Relaxed structures from a DFT study of these cases:
- an In dangling bond (backed by two P and one O) with added F near the interface of Al2O3 on In-terminated InP(001)
- an In dangling bond (backed by two P and one O) near the interface of Al2O3 on In-terminated InP(001)

They can include metastable forms and reference structures, such as a clean host or a free molecule. Learned potentials proposed many of the starting structures, and made any amorphous part.

A periodic cell (Al58FHIn56O98P48), relaxed in r2SCAN:
262
Lattice="11.8136 0 0 0 11.8136 0 0.3338 0.4991 31.6408" pbc="T T T"
In 0.426 0.262 0.008
In 9.096 2.963 0.091
O 7.874 10.932 0.138
In 11.422 6.576 0.234
In 5.989 0.27 0.349
In 2.966 3.244 0.607
In 8.914 9.351 0.963
In 2.948 9.207 1.093
P 10.378 4.669 1.601
P 4.696 4.779 1.621
P 7.494 1.807 1.731
P 7.385 7.496 1.754
P 1.525 1.653 1.894
P 1.391 7.477 1.883
P 10.704 10.814 1.902
P 4.651 10.696 2.035
In 9.006 0.339 3.211
In 0.04 3.245 3.194
In 6.038 3.271 3.205
In 3.104 6.088 3.21
In 8.932 6.084 3.219
In 3.048 0.315 3.415
In 6.027 9.014 3.35
In 0.074 9.15 3.373
P 1.592 4.646 4.694
P 10.396 7.587 4.731
P 7.549 10.585 4.693
P 4.592 1.805 4.76
P 10.413 1.809 4.762
P 7.478 4.682 4.772
P 4.473 7.599 4.769
P 1.605 10.579 4.836
In 6.044 0.238 6.178
In 0.075 0.286 6.205
In 3.053 3.208 6.227
In 0.118 6.145 6.178
In 5.997 6.153 6.231
In 8.962 9.102 6.211
In 8.945 3.224 6.263
In 3.058 9.1 6.286
P 1.572 1.733 7.698
P 7.478 1.714 7.71
P 4.518 4.683 7.707
P 10.451 4.698 7.701
P 1.558 7.616 7.71
P 7.469 7.649 7.696
P 4.556 10.602 7.698
P 10.43 10.591 7.682
In 3.047 0.248 9.164
In 8.959 0.237 9.175
In 5.995 3.199 9.17
In 11.905 3.202 9.177
In 3.041 6.147 9.177
In 8.962 6.175 9.159
In 6 9.114 9.185
In 11.889 9.109 9.163
P 4.51 1.734 10.648
P 7.48 4.695 10.63
P 1.542 10.595 10.636
P 10.436 1.714 10.655
P 1.546 4.699 10.654
P 4.528 7.611 10.65
P 10.431 7.63 10.661
P 7.481 10.581 10.659
In 6.016 0.276 12.108
In 3.019 3.217 12.1
In 8.963 3.224 12.094
In 6.018 6.153 12.144
In 2.993 9.069 12.066
In 8.939 9.088 12.128
In 11.888 0.232 12.161
In 11.889 6.151 12.162
P 4.492 10.551 13.471
P 1.525 1.789 13.594
P 7.488 1.781 13.573
P 4.51 4.666 13.589
P 10.422 4.654 13.639
P 7.52 7.593 13.649
P 1.542 7.65 13.633
P 10.375 10.562 13.627
In 3.055 0.25 14.901
In 6.006 9.173 14.967
In 8.934 0.304 15.07
In 5.962 3.183 15.075
In 3.021 6.123 15.051
In 11.784 9.032 15.127
In 11.857 3.193 15.18
In 8.971 6.081 15.176
P 4.646 1.479 16.449
P 4.625 7.59 16.444
P 1.434 10.743 16.363
P 7.293 10.772 16.465
P 7.445 4.577 16.642
P 1.575 4.706 16.593
P 10.417 1.651 16.666
P 10.502 7.454 16.747
In 2.981 9.119 17.453
In 8.82 9.12 17.545
In 3.038 2.929 17.651
In 6.328 6.428 17.964
In 0.336 0.412 18.175
In 8.844 2.987 18.173
In 6.032 0.346 18.45
O 1.485 7.955 18.352
In 0.478 6.16 18.462
O 7.295 8.107 18.603
O 1.495 2.021 18.779
O 7.758 1.404 19.139
O 4.42 3.313 19.153
H 9.598 4.058 19.304
O 2.638 10.16 19.303
O 8.585 10.246 19.359
O 3.32 5.978 19.668
Al 1.277 9.003 19.734
O 4.29 0.675 19.751
O 5.593 10.236 19.799
O 0.657 4.58 19.908
Al 7.104 9.295 19.916
Al 4.552 4.82 19.995
O 6.029 5.82 19.967
O 11.373 9.327 19.971
O 11.519 11.768 20.1
Al 1.079 2.904 20.235
Al 10.063 10.651 20.319
Al 3.939 10.841 20.317
O 11.688 6.932 20.617
Al 4.335 2.226 20.733
Al 7.922 1.413 20.947
O 11.366 2.453 21.009
O 6.205 2.173 21.12
Al 3.024 6.797 21.142
O 2.222 8.325 21.086
O 2.555 2.919 21.216
O 9.489 0.445 21.323
Al 0.385 5.481 21.392
O 7.102 8.231 21.383
Al 6.149 6.708 21.538
Al 10.912 8.321 21.484
O 4.701 4.014 21.587
O 9.522 9.541 21.605
O 8.482 3.053 21.696
Al 11.334 0.776 21.783
O 3.135 10.641 21.984
Al 10.208 3.243 22.135
Al 6.643 3.672 22.12
O 2.051 5.637 22.137
O 4.482 6.882 22.136
O 7.256 11.946 22.119
O 4.221 1.171 22.335
O 10.859 4.879 22.397
O 1.191 0.9 22.542
Al 3.018 4.057 22.584
O 6.857 5.432 22.558
O 9.801 7.37 22.617
Al 2.106 9.248 22.616
Al 8.415 8.561 22.674
O 0.286 9.038 22.659
Al 5.901 1.066 22.785
Al 8.902 11.508 23.001
Al 2.804 12.128 22.986
O 10.797 11.454 23.201
O 10.917 2.316 23.469
O 6.425 2.675 23.57
Al 10.152 6.002 23.642
O 1.553 3.708 23.735
O 2.841 8.095 23.769
O 4.085 4.713 23.897
O 8.473 9.976 23.854
Al 0.966 2.029 23.951
Al 3.773 6.546 23.962
O 7.564 7.685 24.017
Al 11.699 10.191 23.97
O 8.767 1.116 24.134
O 1.711 10.308 24.231
Al 7.125 6.007 24.267
O 6.09 0.425 24.543
O 2.727 1.203 24.542
O 8.845 5.174 24.459
O 11.621 6.342 24.599
Al 7.267 1.731 24.778
Al 1.099 5.094 24.816
O 5.267 6.847 24.846
Al 10.22 1.658 25.111
Al 2.318 8.941 25.238
O 2.521 5.986 25.337
Al 8.109 8.935 25.284
O 12.011 1.435 25.419
Al 4.97 4.46 25.404
O 6.695 4.736 25.436
O 10.891 9.524 25.384
O 6.294 9.54 25.557
O 9.358 7.562 25.796
Al 8.446 4.121 25.927
Al 11.268 7.73 25.89
O 10.159 3.337 26.037
Al 5.335 8.155 26.05
Al 6.036 11.223 25.987
Al 3.624 1.32 26.062
O 7.769 2.478 26.231
O 4.493 2.909 26.183
O 1.015 4.267 26.395
O 1.153 8.302 26.372
O 3.65 8.723 26.359
O 9.678 0.455 26.459
O 4.521 11.741 26.694
O 8.501 9.722 26.886
Al 10.185 10.505 26.854
Al 0.667 0.929 26.995
Al 2.544 5.174 27.046
O 4.413 5.277 26.989
O 11.005 6.471 27.231
O 12.009 11.111 27.169
O 2.336 1.313 27.335
Al 11.429 3.584 27.275
Al 9.236 6.625 27.282
O 6.479 7.452 27.258
O 6.899 12.043 27.346
O 8.531 5.036 27.48
Al 8.38 1.256 27.584
Al 2.539 8.079 27.742
Al 4.655 3.562 27.949
O 11.5 1.973 28.047
O 1.843 6.451 28.079
Al 5.48 6.291 28.267
Al 7.566 8.887 28.254
O 2.906 3.92 28.398
O 10.736 9.397 28.374
O 4.094 7.513 28.538
Al 5.424 11.955 28.507
O 4.742 1.94 28.626
Al 12.022 6.148 28.598
O 5.964 9.712 28.625
O 6.023 4.558 28.679
O 8.753 7.493 28.681
Al 0.355 10.312 28.708
O 8.453 2.632 28.763
Al 7.777 4.203 28.929
O 11.936 4.393 28.853
O 1.905 9.428 28.877
Al 3.087 1.411 28.968
O 9.221 12.082 28.987
O 3.741 11.614 29.282
Al 10.669 1.172 29.434
Al 5.102 8.521 29.591
Al 1.634 3.775 29.677
Al 9.919 8.449 29.666
O 8.387 9.573 29.755
O 11.866 11.67 29.807
O 6.087 7.073 29.915
O 11.356 7.087 29.851
Al 2.915 10.327 30.049
Al 8.062 11.258 30.041
O 6.466 12.042 29.981
O 1.944 2.07 30.117
O 8.124 4.786 30.608
O 4.068 9.221 30.788
O 10.782 2.087 30.931
O 1.972 4.752 31.054
O 10.376 8.64 31.389
O 2.089 10.898 31.473
F 4.743 2.267 31.584
In 6.882 6.227 31.612

A periodic cell (Al58FHIn56O98P48, charge +2), relaxed in r2SCAN:
262
Lattice="11.8136 0 0 0 11.8136 0 0.3338 0.4991 31.6408" pbc="T T T"
O 7.414 10.62 0.034
In 0.251 11.812 0.122
In 8.994 3.013 0.239
In 11.55 6.182 0.173
In 5.785 0.18 0.251
In 2.559 3.072 0.285
In 8.668 9.077 0.58
In 2.878 9.118 0.955
P 4.406 4.555 1.411
P 7.36 1.666 1.651
P 7.206 7.349 1.738
P 10.392 10.579 1.742
P 10.264 4.615 1.756
P 1.352 7.385 1.805
P 1.332 1.545 1.877
P 4.5 10.639 2.018
In 8.855 0.196 3.147
In 5.832 3.15 3.067
In 3.018 5.968 3.117
In 11.707 3.118 3.24
In 8.768 6.039 3.244
In 11.737 9.026 3.219
In 5.891 8.935 3.282
In 2.884 0.221 3.38
P 1.491 4.562 4.65
P 4.449 1.714 4.708
P 10.253 1.653 4.737
P 7.283 4.557 4.691
P 4.36 7.489 4.707
P 10.285 7.523 4.694
P 7.412 10.485 4.659
P 1.422 10.462 4.752
In 5.919 0.162 6.139
In 11.825 6.063 6.136
In 11.766 0.177 6.186
In 2.947 3.141 6.2
In 8.786 3.131 6.199
In 5.876 6.065 6.196
In 2.921 9.004 6.202
In 8.858 9.035 6.186
P 10.324 4.607 7.628
P 7.365 7.563 7.649
P 4.426 10.508 7.631
P 7.354 1.632 7.681
P 1.464 1.65 7.65
P 4.41 4.609 7.688
P 1.449 7.536 7.67
P 10.317 10.507 7.677
In 2.956 0.181 9.135
In 11.806 3.141 9.135
In 8.873 6.104 9.129
In 5.901 9.051 9.145
In 8.86 0.183 9.166
In 5.903 3.141 9.163
In 2.945 6.093 9.166
In 11.802 9.038 9.154
P 4.421 1.669 10.619
P 10.351 1.663 10.625
P 1.449 4.638 10.621
P 7.398 4.638 10.608
P 4.445 7.557 10.623
P 10.346 7.558 10.634
P 1.46 10.535 10.61
P 7.384 10.516 10.626
In 5.948 0.235 12.105
In 11.822 0.196 12.149
In 2.949 3.176 12.088
In 8.903 3.188 12.094
In 5.954 6.118 12.139
In 2.931 9.035 12.066
In 8.871 9.046 12.115
In 11.822 6.106 12.164
P 4.433 10.518 13.465
P 7.431 1.741 13.554
P 1.463 1.753 13.575
P 4.448 4.627 13.566
P 10.363 4.615 13.635
P 1.484 7.613 13.616
P 7.463 7.558 13.633
P 10.315 10.525 13.601
In 3.012 0.237 14.916
In 5.975 9.164 14.975
In 8.903 0.289 15.079
In 5.927 3.17 15.08
In 2.985 6.104 15.057
In 11.749 9.024 15.13
In 11.823 3.172 15.194
In 8.926 6.062 15.189
P 4.626 1.46 16.44
P 4.595 7.58 16.432
P 1.389 10.739 16.366
P 7.261 10.768 16.465
P 7.4 4.573 16.646
P 1.545 4.692 16.59
P 10.396 1.629 16.666
P 10.469 7.449 16.735
In 2.965 9.123 17.453
In 8.819 9.137 17.579
In 3.044 2.936 17.671
In 6.314 6.459 17.978
In 0.34 0.422 18.216
In 8.841 2.996 18.18
O 1.468 7.968 18.348
In 6.04 0.36 18.494
In 0.464 6.177 18.479
O 7.275 8.143 18.615
O 1.499 2.042 18.785
O 7.782 1.407 19.143
O 4.443 3.335 19.141
H 9.638 4.106 19.239
O 2.644 10.174 19.288
O 8.602 10.269 19.375
O 3.386 6.023 19.65
O 4.284 0.707 19.736
Al 1.278 9.014 19.742
O 5.61 10.28 19.807
O 0.703 4.619 19.91
Al 7.117 9.327 19.945
Al 4.59 4.839 19.99
O 6.073 5.837 19.971
O 11.377 9.358 19.976
O 11.535 11.801 20.131
Al 1.102 2.934 20.247
Al 10.08 10.691 20.349
Al 3.939 10.871 20.313
O 11.716 6.972 20.626
Al 4.356 2.249 20.744
Al 7.95 1.43 20.961
O 11.377 2.496 20.987
O 6.232 2.181 21.111
Al 3.08 6.837 21.128
O 2.247 8.35 21.082
O 2.583 2.962 21.223
O 9.509 0.474 21.346
Al 0.441 5.523 21.398
O 7.14 8.264 21.404
Al 6.19 6.737 21.541
Al 10.935 8.364 21.504
O 4.748 4.031 21.573
O 9.542 9.584 21.636
O 8.511 3.086 21.673
Al 11.34 0.843 21.831
O 3.152 10.673 21.967
Al 10.234 3.291 22.123
Al 6.674 3.693 22.106
O 2.107 5.679 22.12
O 4.529 6.953 22.133
O 7.28 11.96 22.132
O 4.247 1.183 22.326
O 10.917 4.913 22.392
O 1.215 0.936 22.542
O 6.92 5.458 22.542
Al 3.052 4.104 22.594
O 9.838 7.409 22.642
Al 2.136 9.283 22.608
Al 8.446 8.597 22.712
O 0.319 9.095 22.667
Al 5.927 1.093 22.789
Al 8.916 11.532 23.032
Al 2.822 12.153 22.995
O 10.808 11.498 23.241
O 10.941 2.305 23.423
O 6.478 2.701 23.556
Al 10.261 6.046 23.646
O 1.584 3.762 23.761
O 4.141 4.804 23.842
O 2.864 8.143 23.779
Al 3.796 6.61 23.949
O 8.51 10 23.902
Al 1.014 2.07 23.957
Al 11.755 10.256 23.981
O 7.581 7.717 24.057
O 8.766 1.137 24.174
Al 7.3 6.003 24.221
O 1.779 10.389 24.212
O 8.954 5.183 24.429
O 6.084 0.464 24.541
O 2.753 1.305 24.516
O 11.73 6.396 24.584
Al 7.26 1.771 24.81
Al 1.174 5.126 24.885
O 5.254 6.838 24.925
Al 10.257 1.643 25.089
Al 2.404 9.04 25.241
Al 8.164 8.966 25.34
O 12.039 1.454 25.412
Al 5.025 4.736 25.382
O 6.791 4.809 25.422
O 2.623 5.966 25.396
O 10.992 9.582 25.414
O 6.344 9.598 25.635
O 9.452 7.583 25.771
Al 8.505 4.126 25.894
Al 11.39 7.799 25.876
Al 3.638 1.535 26.028
O 10.189 3.321 25.961
Al 5.986 11.283 25.99
O 4.564 3.109 26.104
Al 5.405 8.181 26.094
O 7.768 2.513 26.281
O 3.743 8.844 26.347
O 1.266 8.362 26.371
O 9.72 0.465 26.496
O 1.028 4.334 26.477
O 4.497 11.924 26.692
Al 10.291 10.523 26.905
Al 0.718 1.033 27.015
O 8.627 9.702 26.956
Al 2.646 5.163 27.136
O 4.543 5.444 27.063
Al 11.386 3.632 27.245
Al 9.403 6.613 27.239
O 11.162 6.553 27.189
O 12.069 11.216 27.234
O 2.347 1.578 27.288
O 6.628 7.54 27.306
O 6.856 12.093 27.328
O 8.717 5.017 27.444
Al 8.381 1.211 27.565
Al 2.636 8.187 27.755
Al 4.836 3.754 27.861
O 11.523 2.048 28.085
O 2.013 6.507 28.116
Al 5.619 6.383 28.302
Al 7.84 8.776 28.328
Al 5.31 0.512 28.438
O 3.1 3.908 28.381
O 10.888 9.405 28.413
Al 0.361 6.169 28.544
O 4.264 7.732 28.509
O 4.856 2.197 28.592
O 6.254 4.644 28.613
O 8.794 2.621 28.745
O 8.967 7.404 28.705
O 11.668 4.486 28.828
O 2.019 9.608 28.839
Al 0.413 10.439 28.782
Al 3.055 2.039 28.902
Al 7.977 4.19 28.898
O 6.454 9.729 28.983
O 9.043 12.021 29.027
O 3.63 12.043 29.262
Al 10.408 1.324 29.361
Al 10.182 8.333 29.71
Al 5.27 8.62 29.66
O 11.661 7.174 29.809
O 8.721 9.484 29.898
Al 3.022 10.602 29.946
Al 7.742 11.024 29.876
O 11.687 11.81 29.852
O 6.35 12.189 29.875
O 6.103 7.07 29.984
O 1.889 2.373 30.239
Al 0.497 3.509 30.178
O 8.142 4.734 30.622
O 10.877 2.481 30.748
O 4.197 9.495 30.698
O 1.155 4.738 31.273
O 2.046 10.875 31.385
O 10.372 8.221 31.509
F 4.537 2.176 31.57
In 6.759 6.056 31.632

A periodic cell (Al58FHIn56O98P48, charge +3, net moment 1 μB), relaxed in r2SCAN:
262
Lattice="11.8136 0 0 0 11.8136 0 0.3338 0.4991 31.6408" pbc="T T T"
O 7.504 10.685 0.05
In 11.62 6.189 0.212
In 5.798 0.212 0.267
In 9.007 3.036 0.254
In 2.567 3.081 0.331
In 8.609 9.031 0.528
In 2.892 9.092 0.888
P 4.412 4.541 1.437
P 7.371 1.686 1.646
P 10.282 4.633 1.746
P 7.184 7.315 1.698
P 10.508 10.665 1.695
P 1.398 7.383 1.815
P 1.33 1.524 1.905
P 4.508 10.606 1.962
In 8.83 0.166 3.115
In 5.846 3.142 3.087
In 3.037 5.96 3.14
In 11.702 3.119 3.244
In 8.767 6.034 3.228
In 11.754 9.017 3.194
In 5.883 8.918 3.26
In 2.912 0.178 3.363
P 1.504 4.541 4.641
P 7.416 10.453 4.629
P 10.254 1.617 4.707
P 4.458 1.685 4.69
P 7.298 4.552 4.684
P 4.381 7.473 4.709
P 10.291 7.522 4.659
P 1.429 10.446 4.736
In 5.928 0.133 6.112
In 11.829 6.052 6.099
In 11.773 0.156 6.17
In 2.957 3.108 6.181
In 8.791 3.101 6.173
In 5.893 6.045 6.193
In 2.919 8.974 6.187
In 8.87 9.019 6.164
P 1.471 1.625 7.631
P 10.339 4.584 7.587
P 7.382 7.548 7.633
P 4.428 10.487 7.6
P 7.356 1.605 7.654
P 4.418 4.579 7.669
P 1.444 7.509 7.652
P 10.322 10.488 7.66
In 2.962 0.147 9.105
In 8.862 0.162 9.14
In 5.908 3.104 9.139
In 11.813 3.123 9.098
In 2.943 6.055 9.131
In 8.898 6.08 9.089
In 5.901 9.028 9.107
In 11.796 9.006 9.134
P 4.418 1.638 10.599
P 10.355 1.653 10.589
P 1.454 4.605 10.604
P 7.425 4.607 10.56
P 4.438 7.531 10.578
P 10.341 7.53 10.629
P 1.468 10.499 10.581
P 7.368 10.502 10.593
In 2.926 8.987 12.034
In 5.938 0.199 12.089
In 2.944 3.132 12.07
In 8.917 3.167 12.07
In 5.98 6.096 12.053
In 11.829 6.068 12.145
In 8.845 9.028 12.083
In 11.829 11.986 12.092
P 4.42 10.468 13.447
P 7.425 1.723 13.518
P 4.505 4.591 13.486
P 10.276 10.551 13.531
P 1.46 1.702 13.564
P 10.359 4.6 13.634
P 1.479 7.585 13.609
P 7.402 7.559 13.597
In 2.983 11.965 14.909
In 3.087 6.095 14.953
In 11.648 9.003 15.047
In 5.93 9.132 15.007
In 8.911 0.308 15.08
In 5.956 3.164 15.054
In 8.909 6.097 15.142
In 11.7 3.013 15.18
P 1.312 10.676 16.349
P 4.743 1.31 16.354
P 1.808 4.378 16.355
P 7.252 10.753 16.45
P 4.529 7.567 16.516
P 7.432 4.561 16.623
P 10.441 1.478 16.723
P 10.419 7.497 16.654
In 2.838 9.091 17.549
In 8.839 9.155 17.612
In 3.166 2.624 17.69
In 6.379 6.451 17.95
In 8.916 2.93 18.137
In 1.604 5.704 18.387
O 1.372 7.753 18.36
In 6.101 0.314 18.489
O 7.28 8.147 18.635
In 0.974 11.744 18.665
O 1.569 1.926 18.881
O 7.766 1.419 19.164
O 4.407 3.374 19.16
O 2.675 10.429 19.167
H 9.558 4.052 19.279
O 8.541 10.298 19.413
O 4.329 0.777 19.724
O 3.321 6.026 19.684
O 5.591 10.294 19.815
O 0.751 4.607 19.941
Al 0.756 8.328 19.872
Al 4.601 4.853 20.012
O 6.012 5.913 19.971
Al 7.085 9.333 19.954
O 11.091 9.251 19.957
Al 1.123 2.89 20.295
Al 3.955 10.943 20.299
O 11.591 11.672 20.328
Al 10 10.738 20.392
Al 4.367 2.276 20.784
O 11.75 7.091 20.871
Al 7.931 1.461 20.973
O 11.372 2.499 20.985
O 2.208 8.392 20.95
O 6.221 2.223 21.147
Al 3.075 6.904 21.202
O 9.498 0.527 21.344
O 2.599 2.983 21.277
Al 0.435 5.531 21.41
O 7.109 8.302 21.436
O 4.742 4.084 21.601
Al 6.183 6.767 21.56
O 8.49 3.116 21.701
Al 10.759 8.451 21.651
O 9.438 9.729 21.784
Al 11.318 0.865 21.887
O 3.125 10.708 21.919
Al 10.217 3.307 22.106
Al 6.688 3.713 22.143
O 2.103 5.708 22.116
O 4.53 7.013 22.15
O 7.262 11.98 22.14
O 4.241 1.17 22.339
O 10.874 4.948 22.352
Al 2.069 9.346 22.488
O 1.204 0.981 22.563
Al 3.059 4.154 22.63
O 6.919 5.489 22.555
O 0.255 9.196 22.636
O 9.715 7.458 22.707
Al 5.916 1.108 22.817
Al 8.316 8.669 22.806
Al 2.797 12.154 23.021
Al 8.872 11.528 23.056
O 10.753 11.576 23.319
O 10.937 2.351 23.417
O 6.446 2.729 23.591
Al 10.237 6.058 23.633
O 2.759 8.174 23.685
O 1.577 3.821 23.783
O 4.131 4.895 23.872
Al 1.022 2.121 23.967
Al 3.757 6.694 24.036
O 8.393 10.041 24.01
Al 11.728 10.332 23.989
O 7.481 7.739 24.113
O 1.75 10.487 24.131
O 8.739 1.181 24.169
Al 7.335 6.014 24.231
O 8.953 5.185 24.428
O 2.752 1.353 24.523
O 6.081 0.474 24.562
O 11.697 6.417 24.57
Al 7.243 1.796 24.835
Al 1.156 5.173 24.917
Al 10.251 1.661 25.063
O 5.129 6.929 25.099
Al 2.323 9.115 25.134
O 12.035 1.5 25.409
Al 5.011 4.815 25.419
O 6.781 4.871 25.448
O 2.593 6.024 25.442
Al 8.055 8.96 25.433
O 10.961 9.607 25.391
O 9.416 7.595 25.797
O 6.283 9.599 25.799
Al 8.508 4.145 25.911
Al 11.336 7.825 25.858
Al 3.628 1.579 26.038
O 10.185 3.343 25.959
Al 5.962 11.307 26.018
O 4.546 3.156 26.122
O 3.626 9.056 26.242
O 7.754 2.543 26.305
Al 5.266 8.241 26.34
O 1.219 8.388 26.282
O 9.71 0.486 26.476
O 1.023 4.382 26.506
O 4.497 11.989 26.718
Al 10.28 10.551 26.884
Al 0.706 1.072 27.01
O 8.64 9.72 27.001
O 4.543 5.446 27.128
Al 2.641 5.203 27.183
O 11.164 6.603 27.203
O 12.056 11.248 27.193
O 2.337 1.604 27.301
Al 11.373 3.671 27.253
Al 9.395 6.643 27.282
O 6.794 7.51 27.328
O 6.852 12.114 27.353
O 8.756 5.023 27.466
Al 8.388 1.214 27.555
Al 2.585 8.285 27.614
Al 4.825 3.757 27.882
O 11.521 2.088 28.081
O 2.04 6.603 28.132
O 4.432 7.898 28.133
Al 5.758 6.324 28.233
O 3.079 3.925 28.421
Al 7.901 8.772 28.364
O 10.913 9.421 28.403
Al 5.313 0.545 28.457
O 4.846 2.22 28.64
O 6.312 4.595 28.569
Al 0.374 6.22 28.552
O 8.846 2.611 28.749
Al 0.413 10.486 28.747
O 11.685 4.531 28.835
O 9.028 7.414 28.785
O 2.008 9.638 28.76
Al 3.044 2.04 28.92
Al 8.021 4.17 28.903
O 6.519 9.703 29.041
O 9.054 12.023 29.011
Al 10.39 1.374 29.348
O 3.638 12.046 29.265
Al 5.271 8.597 29.557
Al 10.259 8.387 29.739
O 11.693 11.852 29.806
O 5.93 6.985 29.942
O 11.657 7.17 29.861
O 8.774 9.505 29.94
Al 3.024 10.581 29.886
Al 7.775 11.047 29.882
O 6.356 12.175 29.899
Al 0.506 3.538 30.173
O 1.856 2.333 30.258
O 8.133 4.731 30.619
O 4.14 9.392 30.585
O 10.887 2.513 30.743
O 1.203 4.742 31.27
O 2.056 10.856 31.324
In 0.718 0.606 31.628
F 4.508 2.165 31.563
In 6.695 6.017 31.603
O 10.553 8.423 31.555
